| Compound | System | Theory | Remark | Isotropic HFCC a_iso of antimony-121 [MHz] | ¹²¹Sb dipolar hyperfine coupling T (A∥ = a_iso + 2T) [MHz] |
|---|---|---|---|---|---|
| wurtzite AlN | Sb dopant on a N site, charge -1, spin 1/2, about Cs symmetry, nucleus: Sb with 4 Al at 2.36 to 2.41 Å, part of the defect, 2.41 Å from the atom with the most spin | hybrid DFT (HSE06) | the isotropic part lacks core polarization | -15.0 | 0.55 |